First-principles data

1. a-InGaZnO (In:Ga:Zn = 2:1:1), Ga atom (bonded to 4 O; 3.09 Å from the defect) at an O vacancy (charge +2; the missing O was bonded to 3 In and 1 Zn; nearest metals Zn at 2.1 Å, In at 2.2 Å, In at 2.8 Å, In at 2.9 Å and Ga at 3.1 Å): DFT (r2SCAN) (remark: not checked against measurements; a learned potential made the glass; includes a lasting rearrangement of the glass; without the cell's charged background, about 0.2 eV higher per unit of positive charge; with the core hole its sign may differ) initial-state Ga 1s binding-energy shift (relative to its element's mean in the defect-free film) -0.20 eV, initial-state Ga 1s binding-energy shift (relative to the same atom without the defect) -0.37 eV
2. bare Cu(111) slab, tricarbonyl(cycloheptatriene)molybdenum adsorbed, A = 0.88 nm² per cell: r²SCAN+rVV10 (remark: the adsorbed molecule has a nearly broken bond) shortest distance from the molecule's C to the surface's Cu 2.12 Å, shortest distance from the molecule's Mo to the surface's Cu 2.75 Å, elongation of the molecule's most stretched Mo-C bond on adsorption 56 %, net Bader charge of the adsorbed molecule -0.42 e
3. ScCu$_{2}$ [#139], monocrystalline with (100) top facet, current flow along [010], zero surface specularity: r²SCAN + a Boltzmann size-effect model (remark: not checked against measurements; its bulk resistivity comes from a calculation that missed its lab check) thin-film resistivity at 295 K (5 nm thick) 20.4 μΩ cm, thin-film resistivity at 295 K (10 nm thick) 16.1 μΩ cm, thin-film resistivity at 295 K (20 nm thick) 13.9 μΩ cm
4. gaseous Rh(NH2)2, name: diamidorhodium: B2GP-PLYP-D3(BJ)//ωB97X-D3(BJ) (remark: not checked against measurements) vertical electron affinity 1.22 eV
5. Ti-substituted HfO$_{2}$ (monoclinic, P21/c) with a Ti cation fraction of 3.12%, zero stress, one Hf$_{31}$TiO$_{64}$ special quasirandom structure (SQS): DFT (r2SCAN) (remark: not checked against measurements) energy relative to the polar Pca21 phase -63.4 meV per formula unit
6. a-Si$_{3}$N$_{4}$ (NH$_{2}$ areal density = 4.3 nm⁻², NH areal density = 4.3 nm⁻²), etch step (*N)3Si(NH2) + HF(g) → (*N)2SiF(NH2) + *NH (HF breaking the Si-N back bond), initial coordination shell of the reacting Si: 4 N at 1.73, 1.73, 1.79 and 1.79 Å, scissile bond 1.79 Å, supercell area 1.16 nm²: r²SCAN+rVV10 (remark: not checked against measurements; its edge-sharing tetrahedra may be unusually reactive; one patch of a glass that a learned potential made; one site of one small amorphous model; the surface is metastable, as it has a lower form) reaction energy (from the separated reactants to the product) -1.81 eV
7. Os$_{2}$Al$_{3}$ [#139], Al vacancy, Wyckoff multiplicity 4, site symmetry 4mm: RPBE + dilute-defect thermodynamics (remark: the same calculation in r2SCAN missed its lab check on diffusion in compounds; uses lower magnetic states in which it wasn't relaxed) effective (Arrhenius) formation energy at 300 °C (stoichiometric crystal) 2.18 eV, effective (Arrhenius) formation energy at 300 °C (0.2 at.% excess Al) 2.69 eV, effective (Arrhenius) formation energy at 300 °C (0.2 at.% excess Os) 1.66 eV
8. amorphous SiO2 with 4.1 Si-CH3 per nm², etch step (*O)2Si(CH3)2 + HF(g) → (*O)SiF(CH3)2 + *OH (HF breaking the Si-O back bond), at the Si that starts bonded to O at 1.64, O at 1.65, C at 1.84 and C at 1.85 Å, whose 1.65 Å bond breaks, 1.45 nm² cell: transition-state theory on r²SCAN+rVV10 (remark: this method missed its lab check on barriers; may include the release of crowding strain; one patch of a glass that a learned potential made; one site of one small amorphous model) log10 of the rate of crossing the barrier in s⁻¹ (from the gas at 1 Torr, per free site, 25 °C) -11.7, log10 of the rate of crossing the barrier in s⁻¹ (from the gas at 1 Torr, per free site, 250 °C) -5.6, log10 of the rate of crossing the barrier in s⁻¹ (from the gas at 1 Torr, per free site, 600 °C) -2.3, log10 of the rate constant of crossing the barrier in s⁻¹ (from the adsorbed state, 25 °C) -9.2, log10 of the rate constant of crossing the barrier in s⁻¹ (from the adsorbed state, 250 °C) -0.3, log10 of the rate constant of crossing the barrier in s⁻¹ (from the adsorbed state, 600 °C) 4.4